Computed values

According to r2SCAN+U, ZnCrF4 (space group P21/c) has a calculated minimum direct energy gap of 1.29 eV.
At the r2SCAN+U+rVV10 level, MnWO4(SeO3) (space group P-3, trigonal) shows a calculated minimum direct energy gap of 1.83 eV.
At the r2SCAN+U level, tetragonal FeTi$_2$O$_6$ (space group P4$_2$/mnm) shows a calculated minimum direct energy gap of 0.71 eV.
At the r2SCAN+U level, triclinic InTiO$_3$ (space group P-1) shows a calculated minimum direct energy gap of 0.83 eV.
According to r2SCAN+U, triclinic CuSnO$_3$ (space group P-1) has a calculated minimum direct energy gap of 2.44 eV.
At the HSE06+D3 level, orthorhombic CdSbAs (space group I2$_1$2$_1$2$_1$) shows a calculated minimum direct energy gap of 1.34 eV and a calculated density of 6.53 g/cm3.
According to HSE06, tetragonal CsTiS$_2$ (space group I-4m2) has a calculated minimum direct energy gap of 1.87 eV, a calculated density of 3.56 g/cm3 and an E$_{hull}$ (compound itself excluded from the hull) of 145 meV/atom.
According to HSE06, Ba3YInSb4 (space group Pnnm) has a calculated minimum direct energy gap of 0.82 eV and a calculated density of 5.33 g/cm3.
At the r2SCAN+U level, Na2Mn9SiO12 (space group P3m1) shows a calculated minimum direct energy gap of 0.75 eV.
At the r2SCAN level, orthorhombic PbTiO$_3$ (space group Pbcm) shows a calculated minimum direct energy gap of 3.42 eV.
According to HSE06, monoclinic K$_4$CdAsP (space group P2$_1$/m) has a calculated minimum direct energy gap of 1.35 eV and a bandgap calculated with spin–orbit coupling (SOC) of 1.34 eV.
According to HSE06, monoclinic Re$_3$HSe$_4$ (space group C2/m) has a calculated minimum direct energy gap of 1.99 eV and a bandgap calculated with spin–orbit coupling (SOC) of 1.44 eV.
According to r2SCANh, orthorhombic BaCo$_2$O$_3$ (space group Fdd2) has a calculated minimum direct energy gap of 3.18 eV, a calculated density of 5.81 g/cm3 and an E$_{hull}$ (compound itself excluded from the hull) of 110 meV/atom.
At the r2SCAN+rVV10 level, monoclinic ZnAl$_2$SnO$_6$ (space group P2$_1$) shows a calculated minimum direct energy gap of 2.96 eV.
At the r2SCANh level, monoclinic NaLuZnWO$_6$ (space group P2$_1$) shows a calculated minimum direct energy gap of 4.63 eV, a bandgap calculated with spin–orbit coupling (SOC) of 4.44 eV, a calculated density of 8.03 g/cm3 and an E$_{hull}$ (compound itself excluded from the hull) of 26 meV/atom.
At the HSE06 level, rhombohedral RbKLiAlH$_6$ (space group R-3m) shows a calculated minimum direct energy gap of 3.81 eV.